{"formula": "rubidium lanthanum yttrium oxide (Rb2LaYO4)", "sg": "P2/m", "xc": "HSE06", "theoretical band gap [eV]": 4.58}